LAK on r2SCAN geometries run on amorphous oxide with a metal composition of In:Ga:Zn = 4:2:3, O atom (neighbours Ga at 1.97 Å (which has 6 O), In at 2.09 Å (4 O), In at 2.09 Å (5 O); 3.55 Å from the defect) at an O vacancy holding one H (charge -1; as H on metal; the missing O was bonded to 1 In, 1 Ga and 2 Zn; nearest metals Ga at 1.7 Å, Zn at 1.9 Å, Zn at 1.9 Å, In at 2.6 Å and Ga at 3.2 Å) (remark: such values missed their lab check; a learned potential made the glass; metals trap two of the electrons, and in HSE06 such forms are almost never as stable as charge +1) finished: quadrupole coupling C_Q of ¹⁷O = 5.29 MHz, field-gradient asymmetry η = 0.44